Simulation summary

bare TiN(100), ordered monolayer of C6H6O (R-OH → RO* + ½ H2, R = phenyl), 4.48 molecules per nm², 2 per cell / r²SCAN+rVV10 on rev-vdW-DF2 geometries (remark: not checked against measurements) / ΔE_rxn per molecule (vs uncoated surface + gas, negative if favourable): -1.79 eV / work function Φ of the uncoated substrate: 2.79 eV
amorphous In-Ga-Zn oxide (In:Ga:Zn = 3:1:1), In atom (with a share of the trapped electrons; neighbours O at 2.17, 2.22, 2.26, 2.29 and 2.34 Å; nearest metal In at 2.86 Å; 1.82 Å from the defect) at an O vacancy with one H 2.8 Å away (charge -1; as H on metal; the missing O was bonded to 3 In; the metals nearest to the vacant site are In at 1.6 Å, In at 1.8 Å, In at 2.3 Å, In at 3.2 Å and Ga at 3.6 Å) / HSE06 ΔSCF on r²SCAN geometries (remark: not checked against measurements; a learned potential made the glass; it may ionize in a larger cell; metals trap two of the electrons, and in HSE06 such forms are almost never as stable as charge +1; without the cell's charged background, about 0.2 eV higher per unit of positive charge) / ΔBE(In 3d) relative to the In mean in the defect-free film: -0.41 eV
gas-phase ligand exchange Ti(CH3)2CpCl + Al(CH3)3 → Ti(CH3)3Cp + Al(CH3)2Cl / PBE0-D3(BJ)//ωB97X-D3(BJ) (remark: not checked against measurements; the saddle lies below the separated products) / activation enthalpy ΔH‡ at 298 K for the singlet pathway from isolated reactants: -32.3 kJ mol⁻¹
single Al adatom on bare CoSi2(111), ending in a Si-Co-Si trilayer, unreacted on the surface / r²SCAN+rVV10 (remark: this method missed its lab check) / adsorption energy relative to the isolated gas-phase atom (positive = exothermic): 4.77 eV
reaction Ni(CH2CHCH2)(Cp)* → Ni(CH2CHCH2)* + (Cp)* on Al/Ni-terminated NiAl(110) precovered with 2.1 CH3CH(CH2)CH3 per nm², supercell area of 0.94 nm² / rev-vdW-DF2 (remark: DFT didn't follow the whole path) / nickel-carbon distance in the activated complex (bond being broken): 2.01 Å / abs(ν_imag) at the TS, rigid slab: 86 cm^-1 / total net Bader charge of the adsorbed species in the TS geometry: -0.17 e / change in forward activation energy on including zero-point energy: -0.05 eV
4H-SiC (space group P63mc), Sc on Si's site next to Si on C's site, 4H polytype, charge +3, Cs symmetry, local vibrational mode: the highest of 3, mostly of atoms other than the defect's Si, in a phonon gap / r²SCAN / mode KE fraction on one C (1.89 Å from defect Si): 0.28 / fraction of the mode's kinetic energy on a nearby C atom (larger contribution of 2 such atoms): 0.21 / mode KE fraction on one C (1.88 Å from defect Si): 0.10 / modal KE fraction (nearby C, lower value of 2): 0.08 / fraction of the mode's kinetic energy on one Si atom 2.43 Å from the defect Si atom: 0.04 / proportion of the vibrational mode's kinetic energy localised on the silicon of the defect: 0.02
the aqueous cleavage of the Hf-N bond of HfF3-NH2 (a cluster model of the oxidised surface of a nitride of Hf) by acid hydrolysis with H3O⁺, 3 further explicit waters, etchant at 1 mol/L, hydrolysis / DLPNO-CCSD(T)/CBS//B3LYP-D4 plus ωB97M-V/SMD solvation (remark: this method missed its lab check; the change with temperature is unreliable; the metal has fewer neighbors than in many solids, so may react far more easily than its film; the metal may hold too few waters; ωB97M-V's barriers on metals are below measured ones) / log₁₀(k_TST/s⁻¹) per bond (80 °C, [etchant] = 1 M): 5.8 / log₁₀(k_TST/s⁻¹) per bond (160 °C, [etchant] = 1 M): 7.2
step H2O* + I* → HI* + OH* on Mo(110) with a preadsorbed I coverage of 6.2 nm⁻², supercell area of 1.12 nm² / harmonic transition-state theory on r²SCAN+rVV10//rev-vdW-DF2 (remark: the same calculation in rev-vdW-DF2 missed its lab check on clean surfaces' barriers; the path may rise further; only an estimate, as no saddle converged) / log10 of the forward reaction rate per site in s⁻¹ at unit coverages and 200 °C: 0.0 / log10 of the forward reaction rate per site in s⁻¹ at unit coverages and 300 °C: 2.0 / log10 of the forward reaction rate per site in s⁻¹ at unit coverages and 400 °C: 3.4 / base-10 logarithm of the per-site reverse rate constant in s⁻¹ at 300 °C and unit coverages: 10.7